Calculated properties

## In2AsAlSb4 (Pm, monoclinic)
DFT (PBEsol) results
energy of formation: 0.05 eV/atom

## Sn2Ge3Si3 (Cmm2)
PET-MAD-S 1.6 (machine-learned potential) results
energy of formation: 0.09 eV/atom

## ZrCoNiZn (F-43m)
optB88-vdW results
energy of formation: -0.36 eV/atom

## lead(IV) sulfide (I4/mcm, tetragonal)
DFT-LDA results
energy of formation: -0.44 eV/atom

## Ti3Zn2Ga (P4/mmm, tetragonal)
HSE06 hybrid DFT results
remark: doubtful: it includes the strain energy of another functional's geometry
energy of formation: -0.28 eV/atom

## Sr3Ga2S6 (I4/mmm, tetragonal)
DFT (PBEsol) results
energy of formation: -1.41 eV/atom

## LaSc2S3 (P-3m1)
PET-OMat-S (machine-learned potential) results
energy of formation: -1.95 eV/atom

## Ba5Sb2OTe (P4/mmm, tetragonal)
WC results
remark: doubtful: it includes the strain energy of another functional's geometry
energy of formation: -1.56 eV/atom